Simulation summary

Calculations on the magnesium cadmium zinc telluride MgCd2Zn3Te6 [P3m1] with B3LYP yield a theoretical energy gap of 1.8 eV.
Calculations on CH4 [I-43m] with HSE06+D3 (remark: doubtful: two programs disagree under rev-vdW-DF2) yield a theoretical lowest direct bandgap of 9.452 eV.
Calculations on the yttrium gold aluminum silicide Y3AuAl3Si2 [P-62m] with DFT (PBEsol) yield a density of states within about 0.2 eV of the Fermi energy of 0.507 states/eV per atom, a G_VRH of 53.87 GPa, a modulus of elasticity (Hill average) of 136.1 GPa, an elastic constant C11 of 142.3 GPa, an elastic constant C12 of 72.65 GPa and an elastic constant C13 of 63.57 GPa.
Calculations on the strontium calcium oxide SrCa2O3 [P-3m1] with DFT (PBEsol) (remark: without LO-TO splitting) yield a top zone-centre optical mode of 492 1/cm.
Calculations on Mg4Cd2S3Se3 [P3m1] with DFT (PBEsol) (remark: without LO-TO splitting) yield a top zone-centre optical mode of 371 1/cm.
With SG4, we obtain for Bi2O2Te [I4/mmm] (remark: without LO-TO splitting) a top zone-centre optical mode of 398 1/cm.
With HSE06 hybrid DFT, we obtain for the cesium titanium bromide Cs2TiBr6 [Fm-3m] (fixed Cs2ZrBr6 cell) a theoretical lowest direct bandgap of 2.906 eV.
Calculations on In2SnI4 [C2/m] (at 2 GPa) with r2SCAN meta-GGA yield a mean atomic volume of 36 A^3/atom.